Calculated properties

FeSe (space group P63/mmc) by optB86b-vdW -> density of states within about 0.2 eV of the Fermi level 1.105 states/eV per atom, mean Fermi velocity 2.760 10⁵ m/s, spin polarisation near the Fermi level -40.67 %, largest spin moment on one atom 2.083 μB
AgCoZnGa (space group F-43m, cubic), constrained to the IrCoZnGa lattice by PBEsol -> density of states within about 0.2 eV of the Fermi level 0.587 states/eV per atom, mean Fermi velocity 5.169 10⁵ m/s, spin polarisation near the Fermi level -18.78 %, largest spin moment on one atom 0.411 μB
Zr2N (space group I41/amd, tetragonal) by mBEEF -> density of states within about 0.2 eV of the Fermi level 0.401 states/eV per atom
SrPtCuZn (space group R3m, rhombohedral) by optB88-vdW -> density of states within about 0.2 eV of the Fermi level 0.378 states/eV per atom, mean Fermi velocity 6.233 10⁵ m/s
InGa2NSb2 (space group Cm, monoclinic) by LAK -> density of states within about 0.2 eV of the Fermi level 0.135 states/eV per atom
Sn3Se2Te4 (space group P-3m1, trigonal) by rVV10 -> density of states within about 0.2 eV of the Fermi level 0.623 states/eV per atom
Sc3SnO (space group Pm-3m, cubic) by LDA -> density of states within about 0.2 eV of the Fermi level 0.911 states/eV per atom, shear modulus (Hill average) 43.47 GPa, Young's modulus (Hill average) 116.2 GPa, elastic constant C11 161.5 GPa, elastic constant C12 96.32 GPa, elastic constant C44 52.69 GPa
La2RhPd (space group P4/mmm, tetragonal) by LDA -> density of states within about 0.2 eV of the Fermi level 0.592 states/eV per atom